Compound, Space group, Method, Result
orthorhombic ordered ZnSe0.5Te0.5, #31, TPSS, conduction-band effective mass 0.10 mₑ
monoclinic Cd2Pb2AsP2Sb, #5, LDA, V/N 28.8 Å3/atom